Simulation summary

MgBe2SeS2 (Cc, #9)
functional: PET-OMat-S (machine-learned potential)
alloy formation enthalpy from the Cc parent compounds MgBe2Se3 and MgBe2S3: 2.952 meV per atom